triclinic As<sub>2</sub>GaIn<sub>5</sub>N<sub>4</sub> (P1), germanium at the arsenic position (GeAs) (next to 1 Ga and 3 In), 1 in 4 / DFT-PBEsol / D(E) averaged from about 0.4 eV below to about 0.4 eV above E<sub>F</sub> 0.090 states/eV per atom